Simulation summary

According to rev-vdW-DF2, a 5-atom Bi cluster on Si(111), with one H on each top Si atom (lowest form found, unreacted with the surface) (remark: the same calculation in r2SCAN+rVV10 missed its lab check) has an average binding energy per atom of the supported cluster, free-atom reference (positive = bound) of 2.23 eV and a dissociation energy into adsorbed 3-atom and 2-atom clusters of 2.25 eV. According to HSE06+D3(BJ)//r2SCAN+rVV10, a 4-atom Rh cluster on α-cristobalite SiO2(101) with 4.9 F per nm² (lowest form found, unreacted with the surface) (remark: the same calculation in r2SCAN+rVV10 missed its lab check; rests on an intact structure that is metastable against reacting with the surface) has an average binding energy per atom of the supported cluster, free-atom reference (positive = bound) of 2.06 eV and a dissociation energy into adsorbed 2-atom and 2-atom clusters of 3.60 eV. According to PBEsol, Sn_4 cluster adsorbed on Mo(110) (lowest-energy structure found, unreacted with the surface) (remark: the same calculation in r2SCAN+rVV10 missed its lab check; the program warned about an electronic state) has an average binding energy per atom of the supported cluster, free-atom reference (positive = bound) of 4.86 eV. At the rev-vdW-DF2 level, Pt_6 on graphene (lowest-energy structure found, unreacted with the surface) (remark: the same calculation in r2SCAN+rVV10 missed its lab check; the program warned about an electronic state) shows an average binding energy per atom of the supported cluster, free-atom reference (positive = bound) of 3.70 eV. At the rev-vdW-DF2 level, a 5-atom Pt cluster on hydroxylated α-Al2O3(0001), with 15.3 bridging OH per nm² (lowest form found, unreacted with the surface) (remark: the same calculation in r2SCAN+rVV10 missed its lab check; the program warned about an electronic state) shows an average binding energy per atom of the supported cluster, free-atom reference (positive = bound) of 3.71 eV. According to rev-vdW-DF2, a 2-atom Pt nanocluster on a single-layer 1T-SnS$_2$ nanosheet (lowest-energy structure found, surface reactions included) (remark: the same calculation in r2SCAN+rVV10 missed its lab check; it reacts with the surface, and a lower structure may well be missing; the program warned about an electronic state) has an average binding energy per atom of the supported cluster, free-atom reference (positive = bound) of 5.31 eV. At the rev-vdW-DF2 level, an adsorbed nickel cluster of 4 atoms on clean GaN(10$\bar{1}$0) (lowest-energy structure found, unreacted with the surface) (remark: the same calculation in r2SCAN+rVV10 missed its lab check; the program warned about an electronic state) shows an average binding energy per atom of the supported cluster, free-atom reference (positive = bound) of 3.68 eV. According to rev-vdW-DF2, a 5-atom Nb cluster on monolayer MoS2 (lowest form found, unreacted with the surface) (remark: the same calculation in r2SCAN+rVV10 missed its lab check; rests on an intact structure that is metastable against reacting with the surface; the program warned about an electronic state) has an average binding energy per atom of the supported cluster, free-atom reference (positive = bound) of 5.12 eV. According to HSE06+D3(BJ)//r2SCAN+rVV10, Ru_4 cluster on the clean m-HfO$_2$($\bar{1}$11) surface (lowest-energy structure found, unreacted with the surface) (remark: the same calculation in r2SCAN+rVV10 missed its lab check; the program warned about an electronic state) has an average binding energy per atom of the supported cluster, free-atom reference (positive = bound) of 3.51 eV and a dissociation energy into adsorbed 2-atom and 2-atom clusters of 2.28 eV. At the rev-vdW-DF2 level, a 6-atom Ni cluster on bare AlN(10-10) (lowest form found, unreacted with the surface) (remark: the same calculation in r2SCAN+rVV10 missed its lab check; the program warned about an electronic state) shows an average binding energy per atom of the supported cluster, free-atom reference (positive = bound) of 3.82 eV. According to PBEsol, Pt_2 cluster adsorbed on Pt(111) (lowest-energy structure found, unreacted with the surface) (remark: the same calculation in r2SCAN+rVV10 missed its lab check; the program warned about an electronic state) has an average binding energy per atom of the supported cluster, free-atom reference (positive = bound) of 5.21 eV. At the rev-vdW-DF2 level, an adsorbed nickel cluster of 5 atoms on clean MgO(100) (lowest-energy structure found, unreacted with the surface) (remark: the same calculation in r2SCAN+rVV10 missed its lab check; the program warned about an electronic state) shows an average binding energy per atom of the supported cluster, free-atom reference (positive = bound) of 3.10 eV. According to rev-vdW-DF2, the Pt_5 cluster on the clean wurtzite ZnO(10$\bar{1}$0) surface (lowest-energy structure found, unreacted with the surface) (remark: the same calculation in r2SCAN+rVV10 missed its lab check; the program warned about an electronic state) has an average binding energy per atom of the supported cluster, free-atom reference (positive = bound) of 4.35 eV. At the PBEsol level, a 2-atom Pt cluster on bare TiN(111), ending in Ti (lowest form found, unreacted with the surface) (remark: the same calculation in r2SCAN+rVV10 missed its lab check; includes a change of the slab's own moment; the program warned about an electronic state; the slab's magnetism may be an artefact) shows an average binding energy per atom of the supported cluster, free-atom reference (positive = bound) of 7.43 eV. According to PBEsol, Pt_4 cluster adsorbed on Ru(0001) (lowest-energy structure found, unreacted with the surface) (remark: the same calculation in r2SCAN+rVV10 missed its lab check; a larger cell may hold a lower, longer shape; the program warned about an electronic state) has an average binding energy per atom of the supported cluster, free-atom reference (positive = bound) of 6.15 eV.